First-principles data

crystal, symmetry, system, functional, remark, result, experimental value
SnGe₃O₈, Immm, -, r²SCAN, -, G-modulus 125 GPa; tensile modulus 319 GPa, -
CaPt₄In₆, P-6m2, -, r²SCAN, -, mass per unit volume 10.95 g/cc; energy above the convex hull of competing phases 41 meV/atom; cohesive energy of the solid 4.23 eV per atom; Fermi-level density of states 0.41 per eV per atom, -
In2ThSe3, P21/m, -, r2SCAN+rVV10, -, bulk modulus K 22 GPa, -
Tb₃₂MgPo₃₁, Pm-3m, -, r2SCAN+rVV10, -, enthalpy of formation -1.13 eV per atom, -
Ag4Ir3Nb(SO4)8, C2/m, -, r2SCANh, -, mass per unit volume 5.05 g/cc; energy above the convex hull of competing phases 45 meV/atom, -
Nb₅Ga₃B, P6₃/mcm, -, r²SCAN, -, elongation of the Wulff shape 1.13; equilibrium morphology flatness 1; fraction of the Wulff shape covered by the predominant {hkl} family 49 %; weighted surface energy γ̄ (Wulff shape) 2.306 J m-2; nanoparticle formation energy (size 5 nm) -0.267 eV per atom; Wulff crystal sphericity 0.95, -
(111)-oriented MnSc₂O₄ surface, Fd-3m, -, r2SCAN+U, -, specific surface energy 1.64 J m-2, -
Ni₄₇AuGe₁₆, I4/mmm, -, r²SCAN, -, bulk modulus K 212 GPa, -
Ti3Ir2In3, P-62m, "neutral In vacancy, In-rich", r²SCAN, -, formation energy E_f 1.98 eV, -
LiGdCu₂Sb₂, P3m1, -, r²SCAN, the magnetic order is undecided, total magnetic moment per atom 0.00 μB per atom, -
Y₄Mg₃In, Im-3m, face: (1 0 0), r²SCAN, -, surface energy γ of the (100) face with its energetically favored termination 0.94 J m-2; electron work function ϕ of the (100) facet in its energetically favoured termination 3.47 eV, -
(0001)-oriented NaBeAs surface, P6₃/mmc, -, band alignment in G0W0 (on r2SCAN's bands), -, ionization energy (G0W0) 2.80 eV; G0W0 electron affinity 0.35 eV, -
(101)-oriented Sm₂BiO₂ surface, I4/mmm, -, r2SCAN+rVV10, -, specific surface energy 1.02 J m-2, -
Hg3ZnSe4, I-42m, -, HSE06, -, computed smallest direct gap 0.39 eV; computed band gap with SOC 0.26 eV, -
(10-10)-oriented gallium iodate surface, P6₃, -, r2SCAN+rVV10, -, specific surface energy 0.57 J m-2, -
Mn₁₆TiSi₁₅O₄₈, P1, -, PBE0, -, computed band gap 4.96 eV, -
Ca₂WO₅, P2₁/c, -, r2SCAN+U, -, volume 12.9 Å^3/atom, -
yttrium lithium fluoride, I4₁/a, -, r²SCAN, -, mass per unit volume 4.00 g/cc; energy above the convex hull of competing phases -10 meV/atom; cohesive energy of the solid 5.59 eV per atom, "density 3.99 g/cm³ (tetragonal, single crystal, undoped)"
rock-salt hafnium carbide, -, NSP calculation, r²SCAN, -, volume 12.5 Å^3/atom, -
pyrochlore neodymium hafnate, -, "U: 5, valence: 3", "r2SCAN+U, with Nd³⁺ and U = 5 eV", -, "E_g (r2SCAN+U, 4f electrons included) 4.40 eV", -
D019 Co₃Pt, P6₃/mmc, -, r²SCAN, -, volume 12.0 Å^3/atom, -
Mg₃SeS₂, Cmc2₁, -, HSE06, -, computed smallest direct gap 4.15 eV; computed band gap with SOC 4.10 eV; mass per unit volume 2.51 g/cc; energy above the convex hull of competing phases 11 meV/atom, -
(01-12)-oriented PdAu surface, R-3m, -, RPBE, -, E_vac − E_F 5.13 eV, -
Pd₆Ag₃Te, P2₁/m, -, r²SCAN, -, bulk modulus K 136 GPa, -
(010)-oriented Tc₃Fe₉Co surface, P1, -, r²SCAN, -, specific surface energy 2.61 J m-2, -
Hf₂CoAl₃, P6₃/mmc, -, r²SCAN, -, bulk modulus K 137 GPa, -
Cu₂GeSeS₂, Cmc2₁, -, "derived from HSE06, and from the study of doping limits (r2SCAN, against HSE06's band edges)", -, energy span from the hole-doping limit to the electron-doping limit 1.33 eV, -
(110)-oriented tetragonal tungsten disilicide surface, I4/mmm, -, r²SCAN, "on (110), next to Si and W", "adsorption energy ΔE_ads of CO₂ dissociated into neighboring fragments, calculated with r2SCAN -0.46 eV", -
Fe₃TiO₈, Immm, -, r²SCAN, -, enthalpy of formation -1.86 eV per atom, -
Sc5Pt4Si6, Immm, -, r²SCAN, -, specific surface energy of the easiest face in its most favourable termination 1.39 J m-2; work function of the most stable termination of the lowest-energy surface 4.04 eV, -
RbAu₃Se₂, P-3m1, -, r2SCAN+rVV10, -, mass per unit volume 8.30 g/cc; cohesive energy of the solid 3.38 eV per atom, -
InGaTe, I41md, -, r²SCAN, -, volume 32.9 Å^3/atom, -